DFT results

LiLa(CO3)2 (C2/c, No. 15)
functional: r2SCAN meta-GGA
Fröhlich polaron constant α of conduction electrons: 12.1
dimensionless Fröhlich hole–phonon coupling constant: 8.84
⟨ħω_LO⟩: 57 meV